ωB97X-D3(BJ) predicts that the protolytic elimination of HF from HfF₄ + H₂O₂ to form Hf(OOH)F₃ in the gas phase has a r(Hf–O) for the bond formed in the first product of 2.02 Å, a Hf–O Mayer bond order in the first product (new bond) of 1.17, a q_Hf (Hirshfeld, product 1) of 0.95 e, a r_H–F (new bond in product 2) of 0.93 Å and a Mayer bond order (MBO) of the newly formed H–F bond in the second product of 0.97.
ωB97X-D3(BJ) predicts that the protolytic elimination of HI from Hf(OH)I₃ + H₂O to form Hf(OH)₂I₂ in the gas phase has a r(Hf–O) for the bond formed in the first product of 1.89 Å, a Hf–O Mayer bond order in the first product (new bond) of 1.12, a q_Hf (Hirshfeld, product 1) of 0.66 e, a r_H–I (new bond in product 2) of 1.61 Å and a Mayer bond order (MBO) of the newly formed H–I bond in the second product of 0.99.